Computed values

A Zn atom (bonded to 4 O; 3.08 Å from the defect) at an O vacancy holding two H (charge +2; as one H on metal and a hydroxyl; the missing O was bonded to 2 In and 1 Zn; nearest metals Zn at 1.9 Å, In at 2.0 Å, In at 2.3 Å, In at 3.2 Å and In at 3.4 Å) in In-Zn-O in the amorphous phase (In:Zn at. ratio 1:1) was studied in LAK on r²SCAN geometries (remark: such values missed their lab check; a learned potential made the glass), where its nuclear quadrupole coupling constant C_Q of ⁶⁷Zn equals -21.8 MHz. Within r²SCAN + Landauer transport, the Σ5 (001) twist grain boundary in CsCl-type RuAl (remark: this method missed its lab check on pure metals' clean boundaries; a lower structure may exist) is found to have a specific resistance of 2.65 fΩ m², a mean electron reflectance of 77.0 % and a specific Landauer conductance (per unit area) of 0.2910 ×10¹⁵ S/m². gaseous Mg(O2CH) (name: (formato)magnesium) was studied in B2GP-PLYP-D3(BJ)//ωB97X-D3(BJ) (remark: not checked against measurements), where its ionization energy without geometry relaxation equals 7.14 eV, its adiabatic IE equals 7.01 eV, its electron affinity (vertical) equals 0.78 eV, its AEA equals 0.95 eV and its E(neutral) − E(anion) at the anion's equilibrium geometry equals 1.13 eV. Within scalar-relativistic PBE0, the phosphorus–hafnium neutral-atom pair in isolation (lowest-energy electronic solution found, vs. two non-interacting atoms) (remark: not checked against measurements; lacks spin-orbit coupling, which matters here) is found to have a V(r = 0.9 Å) of 190.6 eV, a V(r = 1 Å) of 120.1 eV, a V(r = 1.1 Å) of 75.91 eV, a V(r = 1.2 Å) of 48.56 eV, a V(r = 1.3 Å) of 31.24 eV and a V(r = 1.4 Å) of 19.40 eV.